First-principles data

Task: estimate the PBEsol at r²SCAN's lattice result for B on Ga's site next to interstitial H in zinc-blende GaAs [F-43m] (charge -1, C3v symmetry, local vibrational mode: the 2nd highest of 4, a bend or wag of H across its bond to B, 2-fold degenerate).
Answer: harmonic wavenumber for a supercell of 64 lattice sites with single-k-point sampling 952 cm^-1

Task: estimate the optB88-vdW//rev-vdW-DF2 result for Hf(MeCp)2 adsorbed on Hf/N-terminated HfN(100) (remark: the same calculation in rev-vdW-DF2 missed its lab check).
Answer: formation energy (reference species: Hf(s), CH<sub>4</sub>(g), H<sub>2</sub>(g)) 9.73 eV

Task: estimate the DD-r²SCAN result for a Li interstitial defect next to a substitutional S impurity at the O site in alpha-quartz silica (spin state with total moment 1 μB for defect charge 0 and 0 μB for defect charge -1) (remark: one charge is never the lowest (negative U); such values missed their lab check).
Answer: vertical emission energy for radiative electron capture at charge state 0 1.23 eV, vertical excitation energy from the defect level to the CBM, initial charge state -1 5.44 eV, E<sub>em</sub>^vert (h⁺ capture, initial q = -1) 5.14 eV and Franck-Condon photoionization energy for hole release from charge 0 9.35 eV

Q: What does r²SCAN+rVV10 give for the etch step *ZnF2 + HCl(g) → *ZnF2-Cl + H (on 1 F), where Cl is shared with Zn (HCl splitting its H-Cl bond) on fluorinated wurtzite ZnO (0001) surface carrying 5.6 bridging F atoms per nm² (simulation box with 1.08 nm² in-plane area) (remark: the polar slab has an unscreened field)?
A: The E<sub>HOMO</sub> (slab, before reaction, vs. vacuum) is -6.82 eV and the energy of the lowest unoccupied state of the initial slab, referenced to vacuum is -5.23 eV.

Task: estimate the HSE06 on r²SCAN geometries result for an O atom (bonded to 2 In, 1 Ga and 1 Zn; to 1 In, 1 Ga and 1 Zn without the defect; 2.57 Å from the defect) at interstitial H (charge -1; as H on metal; nearest metals In at 2.0 Å, In at 2.0 Å, Zn at 2.6 Å, Zn at 3.0 Å and Ga at 3.2 Å) in amorphous In-Ga-Zn oxide (In:Ga:Zn = 5:1:3) (remark: such values missed their lab check; a learned potential made the glass; usually not the lowest form at this charge; the sign means little, as η is near 1).
Answer: electric quadrupole coupling constant C_Q of the O-17 nucleus -3.07 MHz

Task: estimate the r²SCAN result for an O atom (bonded to 2 In and 1 Ga; 3.19 Å from the defect) at an O vacancy with one H 3.4 Å away (charge -1; as H on metal; the missing O was bonded to 2 In, 1 Ga and 1 Zn; the metals nearest to the vacant site are In at 1.5 Å, In at 1.8 Å, In at 2.6 Å, In at 2.8 Å and Ga at 3.4 Å) in amorphous InGaZnO_x (In/Ga/Zn molar ratio 2/3/1) (remark: such values missed their lab check; a learned potential made the glass; metals trap two of the electrons, and in HSE06 such forms are almost never as stable as charge +1).
Answer: electric quadrupole coupling constant C_Q of the O-17 nucleus 5.89 MHz and electric field gradient asymmetry parameter 0.40

Task: estimate the rev-vdW-DF2 result for an ordered monolayer of the phosphonic acid C6H2F5O3P (R-PO(OH)2 → RPO3H* + ½ H2, R = pentafluorophenyl) on bare (111)-oriented aluminum surface (molecules packed at 3.63 per nm², 2 to a cell) (remark: this kind of calculation missed its lab check; such changes were mostly too negative; a thicker slab binds a little more weakly).
Answer: change in work function after coating (Δφ) -0.22 eV

Task: estimate the binary-encounter-Bethe (BEB) theory on G0W0 levels//ωB97X-D3(BJ) result for gaseous SbI3 (name: antimony triiodide) (remark: not checked against measurements).
Answer: total ionization cross section at an incident electron energy of 10 eV 0.424 Å², total ionization cross section at an incident electron energy of 12 eV 2.95 Å², total ionization cross section at an incident electron energy of 15 eV 7.51 Å², total ionization cross section at an incident electron energy of 20 eV 13.1 Å², total ionization cross section at an incident electron energy of 30 eV 19.1 Å² and total ionization cross section at an incident electron energy of 50 eV 21.8 Å²

Task: estimate the PBEsol result for the band of the Al-O stretch of OH bonded to Al (mixed with the motion of the slab's own bonds; bend of OH bonded to Al; the lower in wavenumber of 2 such; one mode per cell) at the reacting site before the step O-H* + HfCl4 → O-HfCl3* + HCl on amorphous Al<sub>2</sub>O<sub>3</sub> surface model (OH coverage = 7.2 nm⁻²) (computational cell 1.1 nm² in area) (remark: such values missed their lab check in r2SCAN+rVV10; one small patch, and a learned potential made the glass; other bonds also changed, which the equation doesn't show; less sure, as it couples to atoms that were held).
Answer: harmonic wavenumber 771 cm^-1

Task: estimate the TASK result for a Si-site vacancy close to the interface of a Hf<sub>0.5</sub>Zr<sub>0.5</sub>O<sub>2</sub>/SiO<sub>2</sub> bilayer on Si(001) (at a depth of 1.7 Å in the Si from interface 1, between its upper (001) surface and SiO<sub>2</sub>, site bound to 4 Si) (remark: one site in one model; one charge is only metastable; a nearby site is lower; a lower state of another sort isn't counted; the defect moves or rebonds away from this site; includes a wider rearrangement of the stack; the same calculation in HSE06 missed its lab check).
Answer: (+2/+1) charge transition level above the Si VBM -0.12 eV and (+1/0) charge transition level above the Si VBM -0.74 eV

Q: What does HSE06 give for Na on Ga's site in GaAlSb2 [P-4m2] (an ordered alloy)?
A: The shortest Na–Sb separation, defect charge 0 is 2.88 Å, the off-center displacement of Na (charge state 0) is 0.46 Å, the shortest Na–Sb separation, defect charge -1 is 2.86 Å and the off-center displacement of Na (charge state -1) is 0.44 Å.

Q: What does r²SCAN with half a core hole give for an O atom (neighbours In at 2.02 Å (which has 5 O), In at 2.08 Å (6 O), In at 2.09 Å (5 O)) in amorphous indium-gallium oxide (1:1 In:Ga) (quenched structure 6, no defects, broadening of 1 eV, energy axis shifted so the ZnO peak matches experiment) (remark: such values missed their lab check; a learned potential made the glass)?
A: The oxygen K-edge XAS onset (0.25 Mb cross-section threshold) is 531.44 eV, the normalized first moment of the O K-edge XAS spectrum over 528–548 eV is 538.43 eV, the O K-edge XANES peak energy (peak 1 of 2) is 533.5 eV and the E<sub>peak</sub> (O K-edge XAS, 2nd of 2 peaks) is 537.8 eV.